Computed values

At the r2SCAN level, CsTaB2O6 [Pmn21] shows a strongest infrared line of 1329 cm-1, a strongest infrared line's intensity of 4231 km/mol, a total infrared intensity of 14437 km/mol and a highest polar longitudinal frequency of 1533 cm-1. According to r2SCAN, Cs2NaTlF6 [No. 225] has a strongest infrared line of 157 cm-1, a strongest infrared line's intensity of 796 km/mol, a total infrared intensity of 1656 km/mol and a highest polar longitudinal frequency of 432 cm-1. At the r2SCAN+U and PBEsol+U level, LuNiO3 perovskite [No. 14] shows a strongest infrared line of 505 cm-1, a strongest infrared line's intensity of 430 km/mol, a total infrared intensity of 3465 km/mol and a highest polar longitudinal frequency of 620 cm-1. At the r2SCAN and HSE06 level, NaMnSb [P4/nmm] shows a strongest infrared line of 178 cm-1, a strongest infrared line's intensity of 168 km/mol, a total infrared intensity of 386 km/mol and a highest polar longitudinal frequency of 214 cm-1. According to PBEsol+U, PtCrTaO6 [No. 102] has a strongest infrared line of 642 cm-1, a strongest infrared line's intensity of 2203 km/mol, a total infrared intensity of 8984 km/mol and a highest polar longitudinal frequency of 819 cm-1. According to r2SCAN+rVV10 and r2SCAN, KLiTe [P4/nmm] has a strongest infrared line of 259 cm-1, a strongest infrared line's intensity of 330 km/mol, a total infrared intensity of 535 km/mol and a highest polar longitudinal frequency of 348 cm-1. At the r2SCAN level, TiRhBi [F-43m] shows a strongest infrared line of 208 cm-1, a strongest infrared line's intensity of 1364 km/mol, a total infrared intensity of 1407 km/mol and a highest polar longitudinal frequency of 251 cm-1. At the PBEsol+U level, Sr6Ru3O14 [No. 143] shows a strongest infrared line of 515 cm-1, a strongest infrared line's intensity of 2796 km/mol, a total infrared intensity of 14446 km/mol and a highest polar longitudinal frequency of 796 cm-1.